TiNb (Fd-3m) by AM05 -> calculated band gap 0.00 eV
SrSnWO₆ (P312) by HSE06 -> calculated band gap 4.08 eV